Simulation summary

Formula; Space group; Case; Theory; Remark; Result
Cd-substituted ZnO in the rocksalt structure (Cd cation-site fraction 41.7%); -; stress-free, one quasi-random Zn28Cd20O48 cell; DFT (r2SCAN); not checked against measurements; cell parameter a 4.478 angstrom
the reaction SiH3N(CH3)2* → SiH2N(CH3)2* + H* on Si-terminated C54-TiSi2(111); -; -; r2SCAN+rVV10//rev-vdW-DF2; not checked against measurements; reaction energy for separately adsorbed reactants and products -0.47 eV
loss of the CH₃C(CH₂)(CH₃)N ligand from Ta(CH₃C(CH₂)(CH₃)N)* to give Ta* + CH₃C(CH₂)(CH₃)N* on the Al termination of Al₃Ta(110); -; -; harmonic transition-state theory on optB88-vdW//rev-vdW-DF2; "the same calculation in rev-vdW-DF2 missed its lab check on barriers; the surface itself rearranges"; "log₁₀ of the forward rate constant kf (s⁻¹) at 200 °C -7.9; log₁₀ of the forward rate constant kf (s⁻¹) at 300 °C -4.3; log₁₀ of the forward rate constant kf (s⁻¹) at 400 °C -1.7; log10 of the backward rate constant in site⁻¹ s⁻¹ at 300 °C and unit coverages 4.6"
gaseous MoHF; -; name: fluorohydridomolybdenum; ωB97M-V//ωB97X-D3(BJ); -; 2S+1 (ground state) 5
O₂(ads) on Ir(211); -; -; detailed balance with unit sticking on RPBE//rev-vdW-DF2; the same calculation in rev-vdW-DF2 missed its lab check on binding energies; "log10(k_des/s⁻¹) at 200 °C -4.0; log10(k_des/s⁻¹) at 300 °C -0.4; log10(k_des/s⁻¹) at 400 °C 2.0"
Si (silicon); -; defect pair of an iron interstitial and a substitutional gallium atom, charge 0, spin 3/2, about C3v symmetry, nucleus: Si with 4 Si at 2.34 to 2.36 Å, 4.79 Å from the atom with the most spin, mean of 3 alike; DD-PBE0 on HSE06 geometries; the isotropic part lacks core polarization; "Si-29 contact hyperfine constant 2.69 MHz; anisotropic ²⁹Si hyperfine constant b (A∥ = a + 2b) -0.41 MHz"
Pt(111)-supported Cu5 cluster; -; unreacted with the surface; RPBE; the same calculation in r2SCAN+rVV10 missed its lab check; energy of the heaped or upright form less the flat-lying form 0.61 eV
InGaZnO₄ in the amorphous state; -; "Zn atom (bonded to 3 O and 1 H; to 4 O without the defect; 1.88 Å from the defect) at an O vacancy holding one H (charge +1; as H on metal; the missing O was bonded to 1 In, 2 Ga and 1 Zn; nearest metals Ga at 1.9 Å, Zn at 2.1 Å, In at 2.3 Å, Ga at 2.5 Å and Ga at 2.9 Å)"; LAK on r2SCAN geometries; "such values missed their lab check; a learned potential made the glass"; C_Q (e²qQ/h) of ⁶⁷Zn 31.1 MHz
α-aluminum oxide; R3̄c; arsenic dopant on an aluminum site, neutral, 1e20 defects/cm³; PBEsol (partly with r2SCAN force constants) + T-matrix and Boltzmann transport; the same calculation in r2SCAN missed its lab check; "average phonon-defect relaxation rate 1/τ at 2 THz, mass mismatch only 0.30 ns⁻¹; average phonon-defect relaxation rate 1/τ at 3 THz, mass mismatch only 2.1 ns⁻¹; average phonon-defect relaxation rate 1/τ at 4 THz, mass mismatch only 11 ns⁻¹; average phonon-defect relaxation rate 1/τ at 6 THz, mass mismatch only 150 ns⁻¹; average phonon-defect relaxation rate 1/τ at 8 THz, mass mismatch only 77 ns⁻¹; average phonon-defect relaxation rate 1/τ at 12 THz, mass mismatch only 36 ns⁻¹"
amorphous InGa₃Zn₂O₈ capped with amorphous Al₂O₃; -; "O atom (bonded to 1 Al at 1.84 Å and 2 In at 2.09 to 2.17 Å; 1.9 Å into the amorphous InGa3Zn2O8 from the interface) in a stack"; PBEsol ΔSCF on HSE06 geometries; "atoms' shifts narrowly missed their lab check; one small model of the interface"; "ΔBE(O 1s) vs. the amorphous InGa₃Zn₂O₈ interior mean -0.79 eV; initial-state contribution to the O 1s core-level shift relative to the mean line inside the amorphous InGa₃Zn₂O₈ -0.91 eV; O 1s final-state shift vs. the mean BE inside the a-InGa₃Zn₂O₈ layer 0.12 eV"
clean Si₀.₅Ge₀.₅(001)-(2×1) strained to Si (−2.0%); -; "reaction SiH2Cl2(g) → SiHCl2* + H* (dissociative adsorption; SiHCl2 goes to the Si atom and H to the Ge atom) at the two atoms of one dimer (bare Si and bare Ge), 2.36 nm² cell"; RPBE//r2SCAN+rVV10; "not checked against measurements; one random arrangement of the alloy"; "adsorption energy prior to reaction, negative for binding 0.12 eV; reaction energy with the separated reactants as the zero of energy, to the product -1.20 eV"
gas-phase ion-pair formation e⁻ + Mg(thd)2 → Mg(thd)⁺ + thd⁻ + e⁻; -; thd: 2,2,6,6-tetramethyl-3,5-heptanedionato; r2SCAN-D4//ωB97X-D3(BJ); not checked against measurements; reaction threshold energy from thermochemistry at 0 K 8.52 eV
aqueous half-reaction [Pd(OH)3(H2O)3]⁺ + 2 H⁺ + 2 e⁻ ⇌ [Pd(OH)(H2O)3]⁺ + 2 H2O; -; -; r2SCAN-D4/SMD//B3LYP-D4 with no outer waters; "the same calculation in ωB97M-V/SMD missed its lab check; the method's mean absolute error on like measurements is 0.26 V"; E° vs SHE 1.15 V
gas-phase reaction In(OiPr) → In(OH) + propene; -; -; PBE0-D3(BJ); -; "imaginary frequency of the transition state (absolute value) 1409 cm^-1; interatomic distance between carbon and hydrogen in the transition state, for the bond that breaks 1.603 angstrom; interatomic distance between oxygen and carbon in the transition state, for the bond that breaks 1.634 angstrom; d(O-H) of the forming bond in the transition state 1.112 angstrom"
MeCp adsorbed on Al/Sc-terminated Al3Sc(111); -; -; rev-vdW-DF2; this method missed its lab check; formation energy ΔEf with respect to gaseous CH₄ and H₂ 4.85 eV
a-In–Ga–Zn–O with cation ratio In:Ga:Zn = 1:2:1; -; "O atom (bonded to 1 In, 2 Ga and 1 Zn; 3.10 Å from the defect) at an O vacancy holding one H (charge +1; as H on metal; the missing O was bonded to 1 In, 2 Ga and 1 Zn; nearest metals Ga at 1.8 Å, In at 2.0 Å, Ga at 2.5 Å, Zn at 2.6 Å and Ga at 3.7 Å)"; DFT (r2SCAN); "not checked against measurements; a learned potential made the glass; without the cell's charged background, about 0.2 eV higher per unit of positive charge; with the core hole its sign may differ"; "O 1s binding energy shift without final-state effects, relative to the O average in the defect-free film 0.28 eV; initial-state O 1s core-level shift (CLS) from the same atom's binding energy in the pristine structure 0.06 eV"